Calculated properties

NbNiCuAl (space group P-6m2) by PBEsol => bulk modulus B<sub>0</sub> 181 GPa
ordered Si<sub>0.5</sub>Sn<sub>0.5</sub> (space group Cm) by PBEsol => volume per atom 21.1 Å³ per atom
TiTaPdAl3 (space group Amm2) by HSE06 => E<sub>form</sub> -0.56 eV per atom
CaZrBi2 (space group R-3m), -1.2% uniaxial strain along [1-100] by HSE06 => density of states N(E) averaged over approximately E<sub>F</sub> ± 0.2 eV 0.188 states/eV per atom, mean Fermi velocity ⟨v<sub>F</sub>⟩ 6.432 10⁵ m/s, E<sub>strain</sub> 0.759 meV/atom, uniaxial tensile stress (negative in compression) -0.677 GPa